Q: What does BEEF-vdW on rescaled rev-vdW-DF2 geometries give for O in place of one Ni atom 0.5 Å below the Ni/Si-terminated NiSi(111) surface (axes b < a < c, O relaxes off the site) (remark: the same calculation in rev-vdW-DF2 missed its lab check on pure metals)?
A: The substitution energy (O taken from gaseous H2O minus H2, Ni returned to ferromagnetic solid Ni) is 0.21 eV.

Q: What does RPBE on rescaled rev-vdW-DF2 geometries give for the Al_Ni defect at a site 5.2 Å under the (100) surface of ferromagnetically ordered Ni (remark: the same calculation in rev-vdW-DF2 missed its lab check on pure metals)?
A: The substitution energy (Al taken from solid Al, Ni returned to ferromagnetic solid Ni) is -1.52 eV.

Task: estimate the r²SCAN+rVV10 on rescaled rev-vdW-DF2 geometries result for a single B_Al defect 2.8 Å beneath the Al-terminated RuAl(100) surface (remark: the same calculation in rev-vdW-DF2 missed its lab check on pure metals).
Answer: substitution energy (B taken from gaseous BH3 minus 3/2 H2, Al returned to solid Al) 1.50 eV and segregation energy (from the like site 5.8 Å deep, negative if this site is favored) 0.23 eV

Q: What does rev-vdW-DF2 give for F_Mo in MoSi2(112) (tetragonal, Si-terminated, site depth 1.1 Å) (F relaxes off the site) (remark: this method missed its lab check on pure metals; metastable, as the impurity lies over 1 eV lower away from the site)?
A: The substitution energy (F taken from gaseous HF minus ½ H2, Mo returned to solid Mo) is 2.48 eV and the segregation energy (from the like site 5.0 Å deep, negative if this site is favored) is -1.65 eV.

Q: What does r²SCAN+rVV10 on rescaled rev-vdW-DF2 geometries give for substitutional Cl at a top-layer Si site of the Si-terminated PtSi(011) surface (axes b < a < c, Cl relaxes off the site) (remark: the same calculation in rev-vdW-DF2 missed its lab check on pure metals; metastable, as the impurity lies lower away from the site)?
A: The substitution energy (Cl taken from gaseous HCl minus ½ H2, Si returned to solid Si) is -0.18 eV and the segregation energy (from the like site 5.1 Å deep, negative if this site is favored) is -3.38 eV.

Task: estimate the rev-vdW-DF2 result for substitutional Ir at a top-layer Si site of the Si-terminated CoSi2(111) surface (Ir relaxes off the site) (remark: this method missed its lab check on pure metals; the thin clean slab is slightly more stable with its upper planes slid).
Answer: substitution energy (Ir taken from solid Ir, Si returned to solid Si) 0.67 eV and segregation energy (from the like site 6.1 Å deep, negative if this site is favored) 0.31 eV

Task: estimate the BEEF-vdW on rescaled rev-vdW-DF2 geometries result for one I solute atom at a top-plane substitutional site of the Ir(211) stepped surface (I relaxes off the site) (remark: the same calculation in rev-vdW-DF2 missed its lab check on pure metals; metastable, as the impurity lies lower away from the site).
Answer: substitution energy (I taken from gaseous HI minus ½ H2, Ir returned to solid Ir) -1.60 eV and segregation energy (from the like site 4.6 Å deep, negative if this site is favored) -6.14 eV

Q: What does BEEF-vdW on rescaled rev-vdW-DF2 geometries give for substitutional Nb at the Si site 3.0 Å below the Co/Si-terminated CoSi(100) surface (remark: the same calculation in rev-vdW-DF2 missed its lab check on pure metals; the clean slab may be magnetic)?
A: The substitution energy (Nb taken from solid Nb, Si returned to solid Si) is 1.34 eV.

Q: What does r²SCAN+rVV10 on rescaled rev-vdW-DF2 geometries give for Ag in place of one Cu atom 1.8 Å below the Cu(100) surface (remark: the same calculation in rev-vdW-DF2 missed its lab check on pure metals)?
A: The substitution energy (Ag taken from solid Ag, Cu returned to solid Cu) is 0.57 eV and the segregation energy (from the like site 5.4 Å deep, negative if this site is favored) is 0.05 eV.

Q: What does BEEF-vdW on rescaled rev-vdW-DF2 geometries give for substitutional Sb at a top-layer Si site of the Si-terminated ZrSi2(021) surface (axes c < a < b) (remark: the same calculation in rev-vdW-DF2 missed its lab check on pure metals)?
A: The substitution energy (Sb taken from gaseous SbH3 minus 3/2 H2, Si returned to solid Si) is -2.13 eV and the segregation energy (from the like site 5.6 Å deep, negative if this site is favored) is -2.19 eV.

Q: What does rev-vdW-DF2 give for Al in place of one Ni atom 2.1 Å below the Al/Ni-terminated NiAl(110) surface (remark: this method missed its lab check on pure metals)?
A: The substitution energy (Al taken from solid Al, Ni returned to ferromagnetic solid Ni) is 1.28 eV and the segregation energy (from the like site 4.2 Å deep, negative if this site is favored) is -0.45 eV.

Task: estimate the rev-vdW-DF2 result for Sb substituting for one Ni atom at a depth of 3.8 Å in Si-terminated NiSi2(111) (remark: this method missed its lab check on pure metals; metastable, as a structure with a displaced host atom lies lower).
Answer: substitution energy (Sb taken from gaseous SbH3 minus 3/2 H2, Ni returned to ferromagnetic solid Ni) 3.74 eV

Q: What does r²SCAN+rVV10 on rescaled rev-vdW-DF2 geometries give for one S atom filling a monovacancy 4.0 Å beneath the Rh(110) surface (remark: the same calculation in rev-vdW-DF2 missed its lab check on pure metals)?
A: The substitution energy (S taken from gaseous H2S minus H2, Rh returned to solid Rh) is 0.90 eV and the segregation energy (from the like site 5.2 Å deep, negative if this site is favored) is -0.03 eV.

Task: estimate the RPBE on r²SCAN geometries result for substitutional Na on the Ta site in amorphous Ta50N32O18 (mean over sites) (remark: not checked against measurements; a learned potential made the glass).
Answer: substitution energy (against bulk Na and bulk Ta) 1.23 eV

Task: estimate the BEEF-vdW on rescaled rev-vdW-DF2 geometries result for the F_Si defect 0.6 Å beneath the Ni-terminated (100) surface of δ-Ni2Si (axes b < a < c, F relaxes off the site) (remark: the same calculation in rev-vdW-DF2 missed its lab check on pure metals; the clean slab may be magnetic).
Answer: substitution energy (F taken from gaseous HF minus ½ H2, Si returned to solid Si) 1.67 eV

Task: estimate the rev-vdW-DF2 result for one I atom filling a monovacancy 2.2 Å beneath the Ti(0001) surface (remark: this method missed its lab check on pure metals; magnetic, but relaxed without spin).
Answer: substitution energy (I taken from gaseous HI minus ½ H2, Ti returned to solid Ti) 0.83 eV

Q: What does BEEF-vdW on rescaled rev-vdW-DF2 geometries give for Rh in place of one Mo atom in the top plane of the Mo(110) surface (remark: the same calculation in rev-vdW-DF2 missed its lab check on pure metals)?
A: The substitution energy (Rh taken from solid Rh, Mo returned to solid Mo) is -0.48 eV and the segregation energy (from the like site 4.4 Å deep, negative if this site is favored) is -1.03 eV.

Task: estimate the r²SCAN+rVV10 on rescaled rev-vdW-DF2 geometries result for a substitutional Br atom in the top layer of Ru(0001) (Br relaxes off the site) (remark: the same calculation in rev-vdW-DF2 missed its lab check on pure metals).
Answer: substitution energy (Br taken from gaseous HBr minus ½ H2, Ru returned to solid Ru) -0.66 eV and segregation energy (from the like site 4.2 Å deep, negative if this site is favored) -5.20 eV

Q: What does rev-vdW-DF2 give for S in place of one Al atom in the top plane of the Al-terminated θ-CuAl2(001) surface (remark: this method missed its lab check on pure metals; metastable, as the impurity lies lower away from the site)?
A: The substitution energy (S taken from gaseous H2S minus H2, Al returned to solid Al) is -0.68 eV and the segregation energy (from the like site 4.7 Å deep, negative if this site is favored) is -1.10 eV.

Task: estimate the rev-vdW-DF2 result for one Ga atom filling a monovacancy 1.5 Å beneath the W(100) surface (remark: this method missed its lab check on pure metals).
Answer: substitution energy (Ga taken from gaseous GaH3 minus 3/2 H2, W returned to solid W) -0.58 eV and segregation energy (from the like site 4.6 Å deep, negative if this site is favored) -0.19 eV

Task: estimate the RPBE on rescaled rev-vdW-DF2 geometries result for C substituting for one Nb atom at a depth of 3.3 Å in Si-terminated NbSi2(10-12) (C relaxes off the site) (remark: the same calculation in rev-vdW-DF2 missed its lab check on pure metals; a host atom moved far off its site).
Answer: substitution energy (C taken from gaseous CH4 minus 2 H2, Nb returned to solid Nb) 5.95 eV and segregation energy (from the like site 4.1 Å deep, negative if this site is favored) -1.22 eV

Task: estimate the BEEF-vdW on rescaled rev-vdW-DF2 geometries result for the Si-terminated C54 TiSi2(111) slab with Ni substituted at one Si site 4.4 Å below the surface (axes a < b < c) (remark: the same calculation in rev-vdW-DF2 missed its lab check on pure metals; the clean surface is partly reconstructed).
Answer: substitution energy (Ni taken from ferromagnetic solid Ni, Si returned to solid Si) 0.68 eV

Task: estimate the r²SCAN+rVV10 on rescaled rev-vdW-DF2 geometries result for Cl in place of one Si atom 3.2 Å below the Si-terminated Mo3Si(110) surface (remark: the same calculation in rev-vdW-DF2 missed its lab check on pure metals).
Answer: substitution energy (Cl taken from gaseous HCl minus ½ H2, Si returned to solid Si) 5.54 eV

Task: estimate the r²SCAN+rVV10 on rescaled rev-vdW-DF2 geometries result for a single As_Si defect 4.2 Å beneath the Si-terminated TaSi2(10-12) surface (remark: the same calculation in rev-vdW-DF2 missed its lab check on pure metals).
Answer: substitution energy (As taken from gaseous AsH3 minus 3/2 H2, Si returned to solid Si) -0.17 eV

Q: What does RPBE on r²SCAN geometries give for substitutional Rh on the Ru site in amorphous Ru70Ta30 (mean over sites) (remark: not checked against measurements; a learned potential made the glass)?
A: The substitution energy (against bulk Rh and bulk Ru) is -0.27 eV.

Task: estimate the RPBE on r²SCAN geometries result for substitutional Ru on the W site in amorphous W2C (mean over sites) (remark: not checked against measurements; a learned potential made the glass).
Answer: substitution energy (against bulk Ru and bulk W) 0.08 eV

Task: estimate the RPBE on rescaled rev-vdW-DF2 geometries result for Cu substituting for one Ir atom at a depth of 0.8 Å in Si-terminated IrSi(011) (axes b < a < c) (remark: the same calculation in rev-vdW-DF2 missed its lab check on pure metals).
Answer: substitution energy (Cu taken from solid Cu, Ir returned to solid Ir) 0.54 eV and segregation energy (from the like site 3.5 Å deep, negative if this site is favored) -0.17 eV

Q: What does PBEsol on r²SCAN geometries give for In on Ta's site in amorphous Ta50Si20N30 (mean over sites) (remark: not checked against measurements; a learned potential made the glass)?
A: The substitution energy (against bulk In and bulk Ta) is 2.40 eV.

Q: What does rev-vdW-DF2 give for substitutional Ag at a top-layer Al site of the Al/Ir-terminated IrAl(110) surface (remark: this method missed its lab check on pure metals)?
A: The substitution energy (Ag taken from solid Ag, Al returned to solid Al) is 2.20 eV and the segregation energy (from the like site 4.4 Å deep, negative if this site is favored) is -1.13 eV.

Q: What does BEEF-vdW on rescaled rev-vdW-DF2 geometries give for a substitutional Cu atom in the top layer of Pt(111) (remark: the same calculation in rev-vdW-DF2 missed its lab check on pure metals)?
A: The substitution energy (Cu taken from solid Cu, Pt returned to solid Pt) is -0.19 eV and the segregation energy (from the like site 4.6 Å deep, negative if this site is favored) is 0.30 eV.

Task: estimate the rev-vdW-DF2 result for Sb_W in WSi2(112) (tetragonal, Si-terminated, site depth 5.1 Å) (remark: this method missed its lab check on pure metals).
Answer: substitution energy (Sb taken from gaseous SbH3 minus 3/2 H2, W returned to solid W) 3.58 eV

Task: estimate the RPBE on r²SCAN geometries result for substitutional Hf on the Ti site in amorphous TiN (mean over sites) (remark: not checked against measurements; a learned potential made the glass).
Answer: substitution energy (against bulk Hf and bulk Ti) 0.00 eV